Holes in the valence band of kiddcreekite (WSnCu6S8) was studied in HSE06+SOC, where its thermoelectric power at 900 K and a carrier density of 1e+18 cm⁻³ equals 761 uV/K, its thermoelectric power at 900 K and a carrier density of 1e+19 cm⁻³ equals 563 uV/K, its thermoelectric power at 900 K and a carrier density of 1e+20 cm⁻³ equals 366 uV/K and its thermoelectric power at 900 K and a carrier density of 1e+21 cm⁻³ equals 177 uV/K.